Simulation summary

1. Ag2CuZn in C2/m: LDA (VWN) electronic density of states near the Fermi level (within about 0.2 eV) 0.261 states/eV per atom, Fermi-surface average of vF 11.34 10⁵ m/s